| Compound | Space group | Method | Result |
|---|---|---|---|
| TlScS2O8 | P-3m1, no. 164 | HSE06 | computed Eg 6.0 eV |
| ScPS4 | P4/nbm, no. 125 | r2SCAN+D4 | low-frequency dielectric constant 13 |
| CdAu3 | I4/mmm, no. 139 | r2SCAN | density 16.19 g cm⁻³; decomposition energy (negative if stable) -9 meV/atom; cohesive energy 2.99 eV per atom; total DOS at the Fermi energy 0.24 per eV per atom |
| Zr2InC MAX phase | P63/mmc | r2SCAN+rVV10 | energy width of the hyperbolic regime 0.00 eV; chroma 4; CIE L* 76; redness (a*) -3; b* color value (+ yellow, − blue) 3; smallest eigenvalue of the plasma frequency tensor 1.81 eV |
| Zn5Y | P6/mmm, no. 191 | r2SCAN | density 6.96 g cm⁻³; total DOS at the Fermi energy 0.30 per eV per atom |
| Ga4PtGe3Te6 | P-3m1, no. 164 | r2SCAN+rVV10 | computed min. direct gap 0.46 eV |
| La2O6C4 | C2/m, no. 12 | r2SCAN+rVV10 | density 4.41 g cm⁻³; decomposition energy (negative if stable) 306 meV/atom; cohesive energy 6.66 eV per atom |
| Na2Li2CaP2 | R-3m | DD-RSH-CAM | computed minimum direct energy gap less the fundamental gap with the dielectric-dependent range-separated hybrid DD-RSH-CAM 0.14 eV |